DFT results

* Ni3CoCe2 (R-3m): DFT-PBE shear elastic modulus 41.8 GPa, Young's modulus E 113 GPa
* SrAg2NaTe4 (P4mm), no spin: r2SCAN+rVV10 shear elastic modulus 15 GPa, Young's modulus E 41 GPa
* Na4SiSe4 (P42/nmc): r2SCAN+rVV10 shear elastic modulus 4.7 GPa, Young's modulus E 12.9 GPa
* Zn3Ta (Pm-3m): DFT-r2SCAN shear elastic modulus 83 GPa, Young's modulus E 210 GPa
* BiNaCs2Cl6 (Fm-3m): DFT-PBE shear elastic modulus 8.8 GPa, Young's modulus E 23 GPa
* BiZrO3F3 (R3), no spin: DFT-r2SCAN shear elastic modulus 35 GPa, Young's modulus E 76 GPa
* Si2B11O10S7 (P-3): r2SCAN+rVV10 shear elastic modulus 28 GPa, Young's modulus E 70 GPa
* ZnVP2O7 (P21/c): r2SCAN+U shear elastic modulus 60 GPa, Young's modulus E 156 GPa
* Ag6Ba2K (P6/mmm): DFT-r2SCAN shear elastic modulus 14 GPa, Young's modulus E 38 GPa
* Zn4Pd3Rh (Im-3m): DFT-r2SCAN shear elastic modulus 62 GPa, Young's modulus E 167 GPa
* AgTlAsTe2 (P2_1/c): r2SCAN+rVV10 shear elastic modulus 10 GPa, Young's modulus E 26 GPa
* SnTi5C3S (R3m): DFT-r2SCAN shear elastic modulus 125 GPa, Young's modulus E 302 GPa
* Al2VTi3C2 (P3m1): DFT-r2SCAN shear elastic modulus 122 GPa, Young's modulus E 290 GPa
* Mn6Rb5F17 (Cmmm): r2SCAN+U shear elastic modulus 30 GPa, Young's modulus E 78 GPa
* Sc3CNCl2 (R3m): r2SCAN+rVV10 shear elastic modulus 37 GPa, Young's modulus E 94 GPa
* β-Ag2Te (P21/c): r2SCAN+rVV10 shear elastic modulus 13.5 GPa, Young's modulus E 36.3 GPa
* MnTa (Pm-3m): DFT-r2SCAN shear elastic modulus 129.4 GPa, Young's modulus E 332 GPa
* Nb6TaTi3 (P4mm): DFT-PBE shear elastic modulus 17 GPa, Young's modulus E 48 GPa
* c-C3N4, no spin: DFT-r2SCAN shear elastic modulus 402 GPa, Young's modulus E 934 GPa
* NaAs (P212121): r2SCAN+rVV10 shear elastic modulus 11 GPa, Young's modulus E 29 GPa
* FeLi3N2 (Ibam): r2SCAN+rVV10 shear elastic modulus 77 GPa, Young's modulus E 183 GPa
* ZrYS2 (P4/mmm): DFT-r2SCAN shear elastic modulus 50 GPa, Young's modulus E 131 GPa
* InAg4MgLa2 (P4/mmm): DFT-r2SCAN shear elastic modulus 6 GPa, Young's modulus E 17 GPa
* CoKP (P4/nmm): DFT-r2SCAN shear elastic modulus 12 GPa, Young's modulus E 29 GPa